formula	space group	method	result
AlCoY	P-62m	DFT (r2SCAN)	plasma frequency 2.14 eV; rms Fermi velocity 2.30 ×10⁵ m/s; resistivity times mean free path 27.0 ×10⁻¹⁶ Ω m²; lowest plasma frequency 1.45 eV; highest plasma frequency 3.09 eV; resistivity times mean free path along best axis 14.0 ×10⁻¹⁶ Ω m²
NiS<sub>3</sub>O<sub>9</sub>	Cc	r2SCAN+U	elastic constant (C46) -1.3 GPa